Simulation summary

Compound & Symmetry & Case & Functional & Remark & Result \\
\hline
Mg6CdMnGa8Al8O32 & P1 & - & r2SCAN & - & calculated band gap E$_g$ 1.3 eV \\
KYGeS3 & P21/m & - & r2SCAN+rVV10 & - & calculated minimum direct energy gap 2.01 eV \\
Ti$_5$Nb$_4$Pt$_6$B$_{18}$ & P-6m2, #187 & - & r2SCAN & - & volume per atom 10 A^3/atom \\
NbVAl$_2$Si$_2$ & C2, #5 & - & r2SCAN & - & magnetic moment per atom 0.0 Bohr magnetons per atom \\
Tb$_5$SiSe$_4$ & I4/m, #87 & - & r2SCAN & - & crystal density 7.77 g cm⁻³; E$_{hull}$ (compound itself excluded from the hull) 1 meV atom⁻¹; N(E$_F$) 0.37 per eV per atom \\
YFe2Si2 & I4/mmm & (105) surface & r2SCAN & - & WF 3.7 eV \\
Bi$_2$Ge$_2$S$_7$ & P1, #1 & (01-1) face & r2SCAN+rVV10 & - & γ$_{surf}$ 0.2 J m⁻² \\
LaYN$_2$ & P4/nmm, #129 & - & r2SCAN+rVV10 & - & crystal density 6.39 g cm⁻³; E$_{hull}$ (compound itself excluded from the hull) 56 meV atom⁻¹; E$_{coh}$ 6.30 eV/atom \\
CdInAsTe & R3m & - & r2SCAN+rVV10 & - & crystal density 5.73 g cm⁻³; E$_{hull}$ (compound itself excluded from the hull) 41 meV atom⁻¹; E$_{coh}$ 2.78 eV/atom \\
Ag$_2$PO$_3$F & C2/c, #15 & - & the study of doping limits (r2SCAN, against HSE06's band edges) & - & n-type doping limit below the CBM 0.74 eV; p-type doping limit above the VBM 0.33 eV \\
RuIrZn$_6$ & P-3m1, #164 & (11-20) face & r2SCAN & - & γ$_{surf}$ 1.3 J m⁻² \\
Sr5Pt9P7 & P-6 & - & r2SCAN+rVV10 & - & crystal density 10.36 g cm⁻³; E$_{hull}$ (compound itself excluded from the hull) 147 meV atom⁻¹; E$_{coh}$ 5.19 eV/atom; N(E$_F$) 0.40 per eV per atom \\
Zn2Sn3Ta2O13 & P-1 & (010) surface & r2SCAN & - & γ$_{surf}$ 1.3 J m⁻² \\
VW2C3 & P63/mmc & - & r2SCAN & - & modulus of rigidity (G) 235 GPa; elastic modulus (E) 580 GPa \\
SbTe3 & P-3m1 & (10-12) surface & r2SCAN+rVV10 & - & WF 4.8 eV \\
MgTi$_7$V$_7$O$_{24}$(SO$_4$) & P1, #1 & - & r2SCAN+U & - & modulus of rigidity (G) 45 GPa; elastic modulus (E) 120 GPa \\
Nd$_6$Mg$_{23}$Si & Fm-3m, #225 & H$_{i}$ & r2SCAN & 4f moments left out & binding energy of a single interstitial H atom 0.46 eV; relaxation volume of one H interstitial 1.0 Å3; total magnetic moment of the cell with one extra H atom relative to the pristine cell 0.00 μB \\
C$_7$N$_2$S$_2$F$_5$ & C2/c, #15 & H$_{i}$ & the study of a defect (r2SCAN+rVV10, against HSE06's band edges) & - & E$_{form}$ (mid-gap Fermi level, growth conditions favoring the defect) 0.26 eV \\
Cu$_2$InGaS$_4$ & I-42m, #121 & - & r2SCAN & - & crystal density 4.61 g cm⁻³; E$_{hull}$ (compound itself excluded from the hull) 3 meV atom⁻¹; E$_{coh}$ 3.77 eV/atom \\
inverse spinel NiGa$_2$O$_4$ & P4$_1$22, #91 & - & r2SCAN+U & - & magnetic moment per atom 0.0 Bohr magnetons per atom \\
ScNbN$_2$ & P6$_3$/mmc, #194 & - & PBEsol & - & crystal density 6.51 g cm⁻³; N(E$_F$) 0.00 per eV per atom \\
Li$_6$Zn$_3$Ga$_2$WS$_{12}$ & P222, #16 & - & HSE06 & - & calculated band gap E$_g$ 1.1 eV \\
ordered GaSe$_{0.5}$S$_{0.5}$ & P6$_3$mc, #186 & - & r2SCAN & - & crystal density 4.32 g cm⁻³; E$_{hull}$ (compound itself excluded from the hull) 11 meV atom⁻¹; E$_{coh}$ 3.50 eV/atom \\
LuPt5Si & P4/mmm & - & r2SCAN & - & incompressibility 213 GPa \\
TiVSb$_4$ & P2/m, #10 & (20-1) face & r2SCAN & - & WF 4.9 eV \\
LiPrO2 & P21/c & - & r2SCAN+rVV10 & - & m$_e$* 1.28 m_0 \\
HgRh$_2$Se$_4$ & Fd-3m, #227 & - & HSE06 & - & calculated band gap E$_g$ 1.0 eV \\
Ti$_4$C$_3$N & C2/m, #12 & dilute Cu solute & r2SCAN & - & enthalpy of dissolution per Cu atom 2.68 eV; solution energy of Cu at the solubility limit 2.68 eV; misfit volume of Cu 10.3 Å3; excess of the dissolution enthalpy at saturation over its element-referenced value 0.00 eV \\
Heusler Ni2TiGa & Fm-3m & (110) surface, no spin & r2SCAN & - & WF 4.3 eV \\
Ac$_2$GaAlO$_6$ & Fm-3m, #225 & - & r2SCAN & - & volume per atom 12 A^3/atom \\
Sr$_5$Au$_2$O$_7$ & C2/m, #12 & - & r2SCAN & - & calculated band gap E$_g$ 1.0 eV \\
Lu4Zr3O12 & P-1 & - & r2SCAN & - & volume per atom 13 A^3/atom \\